First-principles data

- amorphous InGaZnO4, O atom (bonded to 1 Ga and 3 Zn; 2.88 Å from the defect) at an O vacancy holding one H (charge +1; as H on metal; the missing O was bonded to 1 In, 1 Ga and 2 Zn; nearest metals Ga at 2.0 Å, Zn at 2.2 Å, Zn at 2.4 Å, In at 3.0 Å and Ga at 3.1 Å): HSE06 on r2SCAN geometries (remark: such values missed their lab check; a learned potential made the glass) quadrupole coupling C_Q of ¹⁷O 1.53 MHz